{"formula": "Fe2GeRu3", "sg": "R-3m, no. 166", "xc": "r²SCAN", "net spin moment [μ_B/atom]": 0.75}
{"formula": "Fe6HfTa", "sg": "P-6m2, no. 187", "xc": "r²SCAN", "net spin moment [μ_B/atom]": 1.56}
{"formula": "CoO6SnW", "sg": "P2, no. 3", "xc": "r²SCAN+U+rVV10", "net spin moment [μ_B/atom]": 0.00}
{"formula": "Sn5SrZn", "sg": "Pbam, no. 55", "xc": "r²SCAN", "net spin moment [μ_B/atom]": 0.00}
{"formula": "Ba3LaCuAs4", "sg": "P21/m", "xc": "r²SCAN", "net spin moment [μ_B/atom]": 0.00}
{"formula": "Mn4NbTi", "sg": "P63mc, no. 186", "xc": "r²SCAN", "net spin moment [μ_B/atom]": 0.00}
{"formula": "HfPdSi", "sg": "Pnma", "xc": "r²SCAN", "net spin moment [μ_B/atom]": 0.00}
{"formula": "CrNbO7Y", "sg": "R3m, no. 160", "xc": "r²SCAN+rVV10", "net spin moment [μ_B/atom]": 0.00}
{"formula": "Bi2Sb2Se3", "sg": "R-3m", "xc": "r²SCAN+D4", "net spin moment [μ_B/atom]": 0.00}
{"formula": "LiO2Ti", "sg": "Pmc21, no. 26", "xc": "r²SCAN", "net spin moment [μ_B/atom]": 0.13}
{"formula": "DyN2Zr3", "sg": "Imm2, no. 44", "xc": "r²SCAN", "remark": "4f moments left out", "net spin moment [μ_B/atom]": 0.00}
{"formula": "FeIn2Si", "sg": "Cmcm, no. 63", "xc": "r²SCAN", "net spin moment [μ_B/atom]": 0.00}
{"formula": "Cr2O3", "sg": "P6322", "xc": "r²SCAN+U", "net spin moment [μ_B/atom]": 0.00}
{"formula": "GeHfIn2Te6", "sg": "P-3m1, no. 164", "xc": "r²SCAN+rVV10", "net spin moment [μ_B/atom]": 0.00}
{"formula": "BMn2N", "sg": "P-6m2, no. 187", "xc": "r²SCAN", "net spin moment [μ_B/atom]": 0.00}
{"formula": "AlFe2Ir4Mg", "sg": "P4/mmm, no. 123", "xc": "r²SCAN", "net spin moment [μ_B/atom]": 1.13}
{"formula": "AlBaNi2", "sg": "Cmmm, no. 65", "xc": "r²SCAN", "net spin moment [μ_B/atom]": 0.00}
{"formula": "GeO5SiZn", "sg": "C2/c, no. 15", "xc": "r²SCAN+rVV10", "net spin moment [μ_B/atom]": 0.00}
{"formula": "SrAl2Ge2", "sg": "I4/mmm", "xc": "r²SCAN", "net spin moment [μ_B/atom]": 0.00}
{"formula": "Ba2O5Ta", "sg": "Pnma, no. 62", "xc": "r²SCAN", "net spin moment [μ_B/atom]": 0.00}
{"formula": "LaCu3O6", "sg": "P42/nmc", "xc": "r²SCAN", "remark": "the magnetic order is undecided", "net spin moment [μ_B/atom]": 0.10}
{"formula": "AlCr3Fe5NNi3O15", "sg": "Cm, no. 8", "xc": "r²SCAN", "net spin moment [μ_B/atom]": 0.00}
{"formula": "Ba4Mo3O12Tc", "sg": "Im-3m, no. 229", "xc": "r²SCAN", "net spin moment [μ_B/atom]": 0.00}
{"formula": "Co4Mn4N16PSi7", "sg": "P-4, no. 81", "xc": "r²SCAN", "net spin moment [μ_B/atom]": 0.28}
{"formula": "MgGeP2", "sg": "Pna21", "xc": "r²SCAN", "net spin moment [μ_B/atom]": 0.00}
{"formula": "CoGaAl", "sg": "F-43m", "xc": "r²SCAN", "net spin moment [μ_B/atom]": 0.00}
{"formula": "F7PbY", "sg": "P21, no. 4", "xc": "r²SCAN", "net spin moment [μ_B/atom]": 0.00}
{"formula": "BaAlRhO4", "sg": "P-1", "xc": "r²SCAN", "net spin moment [μ_B/atom]": 0.00}
{"formula": "BeO", "sg": "F-43m", "xc": "r²SCAN+rVV10", "net spin moment [μ_B/atom]": 0.00}
{"formula": "SiTiV2", "sg": "F-43m, no. 216", "xc": "r²SCAN", "net spin moment [μ_B/atom]": 0.00}
{"formula": "BLa2N3Zn2", "sg": "C2/m, no. 12", "xc": "r²SCAN", "net spin moment [μ_B/atom]": 0.00}
{"formula": "GaPtSi", "sg": "P4/nmm, no. 129", "xc": "r²SCAN", "net spin moment [μ_B/atom]": 0.00}